Calculated properties

γ-P3N5 in Imm2, (100) surface, 3.9 Å film by PBEsol → E_surf 2.73 J/m2
orthorhombic PdTiSi2 in Pmc21, No. 26, (0 1 0) surface plane, 9.5 Å film by PBEsol → E_surf 1.54 J/m2
Al5InP3As3 in Cm, (010) surface, 6.0 Å film by PBEsol → E_surf 0.90 J/m2
Pb3SSe2 in Immm, (100) surface, 8.5 Å film by PBEsol → E_surf 0.36 J/m2
Pt2GeSi in Pmma, (100) surface, 7.5 Å film by PET-OMAD-S (machine-learned potential) → E_surf 0.72 J/m2
rutile (TiO2), (1 1 0) surface plane, 9.6 Å film by PBEsol (remark: doubtful: it includes the strain energy of another functional's geometry) → E_surf 0.86 J/m2 [experimental value: TiO2 (rutile, P42/mnm): mean surface energy 2.2 J/m² (calorimetry)]
tetragonal InYN2 in P4/mmm, No. 123, (1 1 0) surface plane, 7.2 Å film by PBEsol → E_surf 0.95 J/m2
orthorhombic ZrHfO4 in Pmmn, No. 59, (0 1 0) surface plane, 7.1 Å film by LDA → E_surf 1.41 J/m2
orthorhombic HgCd2STe2 in Imm2, No. 44, (0 1 0) surface plane, 4.5 Å film by r2SCAN+rVV10 (remark: doubtful: it includes the strain energy of another functional's geometry) → E_surf 0.32 J/m2
rutile-type CaBr2 in P42/mnm, No. 136, (0 0 1) surface plane, 8.8 Å film by PBEsol → E_surf 0.37 J/m2
tetragonal Al3Ag2Ni in P4/mmm, No. 123, (1 1 0) surface plane, 6.3 Å film by r2SCAN (remark: doubtful: it includes the strain energy of another functional's geometry) → E_surf 1.15 J/m2
tetragonal Ni2KSe2 in I4/mmm, No. 139, (1 0 1) surface plane, 7.4 Å film by r2SCAN → E_surf 0.40 J/m2
tetragonal IrLaSi3 in I4mm, No. 107, (1 0 0) surface plane, 6.4 Å film by PBE (remark: doubtful: it includes the strain energy of another functional's geometry) → E_surf 1.23 J/m2
tetragonal ZnS in P42/mnm, No. 136, (0 0 1) surface plane, 15.2 Å film by PBE+D3(BJ) (remark: doubtful: it includes the strain energy of another functional's geometry) → E_surf 0.69 J/m2
MnP-type PtSi, (1 0 0) surface plane, 5.6 Å film by PET-OMat-S (machine-learned potential) → E_surf 1.30 J/m2
NiAs-type CrTe in P63/mmc, (10-10) surface, 3.5 Å film by revPBE (remark: doubtful: it includes the strain energy of another functional's geometry) → E_surf 0.21 J/m2